Within GAM, Ba5Ag3 (#193) is found to have a density of states N(E) averaged over approximately EF ± 0.4 eV of 1.017 states/eV per atom.
Within DFT-LDA, the (010) face of K2SrCd2O4 (#12) (5.6-Å-thick slab) is found to have a calculated energy gap of 1.42 eV.
Within r2SCAN meta-GGA, the (100) face of YSc4AlN6 (#12) (4.7-Å-thick slab) is found to have a mean nearest-neighbour distance of 2.120 Å, a film thickness measured between the outermost atomic centers of 2.978 Å and a shortest interatomic distance d_min of 2.062 Å.
A sheet of VSnS2Se2 (#10) (number of layers: 1) was studied in rev-vdW-DF2, where its density of states N(E) averaged over approximately EF ± 0.2 eV equals 0.552 states/eV per atom, its spin polarization ratio near the Fermi energy equals 58.40 % and its maximum spin magnetic moment on a single atom equals 0.939 μ_B.
Within HSE06 hybrid DFT, a neutral vanadium-on-Sr antisite defect in SrAlVO5 (#15) (simulation box of 32 atoms) is found to have a calculated max. energy gap near EF of 1.889 eV, a calculated HOMO-LUMO gap of 1.889 eV and a M_tot per cell of 3 μ_B.
Within DFT (PBEsol), the (101) face of Sr5Au4Ge (#123) (11.0-Å-thick slab) is found to have a calculated energy gap of 0.00 eV.
Y_Ti in ramsdellite titanium(IV) oxide (1 of 8 replaced) was studied in DFT (PBEsol), where its M_tot per cell equals 1 μ_B and its maximum spin magnetic moment on a single atom equals 0.546 μ_B.
Within HSE06 hybrid DFT, neutral Ta_Mo (site 2 of 2) in ordered TaMoS1.5Se2.5 (#156) (simulation box of 36 atoms) is found to have a density of states N(E) averaged over approximately EF ± 0.4 eV of 0.377 states/eV per atom.
Within DFT (PBEsol), the (11-20) face of TaCoNiSi3 (#160) (7.7-Å-thick slab) is found to have an E_surf of 2.18 J/m^2.
Within r2SCAN+rVV10+SOC, the (010) face of Pb2CdSe2Te (#71) (9.1-Å-thick slab) (remark: doubtful: it includes the strain energy of another functional's geometry) is found to have an E_surf of 0.40 J/m^2.
The (11-20) surface of La2Cu2GeSn (P-6m2) (8.8 Å film) was studied in vdW-DF3-opt1 (remark: doubtful: it includes the strain energy of another functional's geometry), where its E_surf equals 1.31 J/m^2.
Within HSE06 hybrid DFT, Sb_Ge in TiIrGe (#187) (1 of 12 replaced) is found to have a density of states N(E) averaged over approximately EF ± 0.4 eV of 0.466 states/eV per atom.